Calculated properties

Compound & Space group & Case & Functional & Remark & Result \\
\hline
diamond (carbon) & - & S_C, charge +1, spin 1/2, about C3v symmetry, nucleus: S with 4 C at 1.69 to 1.82 Å, part of the defect and with the most spin & r2SCAN on HSE06 geometries & - & quadrupole coupling eQVzz/h of ³³S 17.7 MHz; net spin on the atom (in its Voronoi cell) 0.363 electrons \\
wurtzite AlN & P63mc & Li on Al's site next to S on N's site, charge 0, spin 1/2, about Cs symmetry, nucleus: S with 1 Li at 2.17 Å and 3 Al at 2.19 to 2.26 Å, part of the defect, 3.12 Å from the atom with the most spin & DD-PBE0 on HSE06 geometries & - & quadrupole coupling eQVzz/h of ³³S 6.18 MHz; net spin on the atom (in its Voronoi cell) 0.040 electrons \\
monoclinic HfO2 & P21/c & Ca on Hf's site next to S on O's site, charge -1, spin 1/2, on the O site with 3 Hf at a mean 2.08 Å, about C1 symmetry, nucleus: S with 2 O at 2.35 to 2.57 Å, 3 Hf at 2.43 to 2.75 Å and 1 Ca at 2.90 Å, part of the defect and with the most spin & DFT-HSE06 & this charge is never the stable one & quadrupole coupling eQVzz/h of ³³S -31.6 MHz; field-gradient asymmetry η 0.12; net spin on the atom (in its Voronoi cell) 0.585 electrons; net s spin on the atom (in its PAW sphere) 0.014 electrons; net p spin on the atom (in its PAW sphere) 0.387 electrons; net d spin on the atom (in its PAW sphere) 0.003 electrons \\
c-silicon & - & S_Si-S_Si pair, charge +1, spin 1/2, about D3d symmetry, nucleus: S with 3 Si at 2.29 to 2.30 Å, part of the defect, 2.29 Å from the atom with the most spin, mean of 2 alike & DD-PBE0 on HSE06 geometries & probably depends on the cell's size; sensitive to the k-mesh & quadrupole coupling eQVzz/h of ³³S 28.0 MHz; net spin on the atom (in its Voronoi cell) 0.022 electrons \\
wurtzite zinc oxide & P6₃mc, No. 186 & S_O, charge +1, spin 1/2, about C1 symmetry, nucleus: S with 4 Zn at 2.26 to 2.28 Å, part of the defect and with the most spin & DFT-HSE06 & this charge is never the stable one; not fully relaxed; probably depends on the cell's size; sensitive to the k-mesh & quadrupole coupling eQVzz/h of ³³S -20.6 MHz; field-gradient asymmetry η 0.02; net spin on the atom (in its Voronoi cell) 0.290 electrons; net s spin on the atom (in its PAW sphere) 0.005 electrons; net p spin on the atom (in its PAW sphere) 0.197 electrons \\